DFT results

Calculations on substitutional Zn in hexagonal close-packed lithium (1 in every 36 substituted) with DFT (PBE) yield an a of 3.038 angstrom, a lattice parameter c of 4.949 angstrom, a doped-site bond distance d_avg, averaged over the 12 nearest neighbours of 2.941 angstrom and a per-atom volume change ΔV/V0 of -2.572 %.

Calculations on Ba substituting for La in LaYAl2O6 [R32] (1 in every 4 substituted) with DFT (PBE) yield an a of 5.383 angstrom, a lattice parameter c of 13.06 angstrom, a doped-site bond distance d_avg, averaged over the 3 nearest neighbours of 2.561 angstrom and a per-atom volume change ΔV/V0 of 1.247 %.

With DFT (PBE), we obtain for Sr2Cl2BrI [R3m] an a of 4.827 angstrom, a lattice parameter c of 31.80 angstrom, a ρ_calc of 3.517 g/cc, a mean distance to the closest neighbouring atom of 3.055 angstrom and a minimum atomic pair distance r_min of 2.938 angstrom.

With DFT (PBEsol), we obtain for niobium carbide (NbC) [I4/mmm] (-0.8% biaxial strain in the (001) plane) an a of 3.116 angstrom and a lattice parameter c of 4.465 angstrom.

With PBE+D3(BJ), we obtain for Ta substituting for Ti in TiPtSe4 [P-3m1] (1 in every 4 substituted) an a of 3.628 angstrom, a lattice parameter c of 11.00 angstrom, a doped-site bond distance d_avg, averaged over the 6 nearest neighbours of 2.603 angstrom and a per-atom volume change ΔV/V0 of 1.066 %.

With DFT (PBEsol), we obtain for YScGaN3 [P3m1] an a of 3.233 angstrom and a lattice parameter c of 15.36 angstrom.

With r2SCAN+D3(BJ), we obtain for Sn2S2SeTe [P1] an a of 3.827 angstrom, a unit-cell edge length b of 6.598 angstrom and a lattice parameter c of 13.04 angstrom.

With DFT (PBE), we obtain for Al substituting for Mg in magnesium orthosilicate (Mg2SiO4) [Fd-3m] (1 in every 16 substituted) an a of 8.164 angstrom, a doped-site bond distance d_avg, averaged over the 6 nearest neighbours of 1.979 angstrom and a per-atom volume change ΔV/V0 of 0.540 %.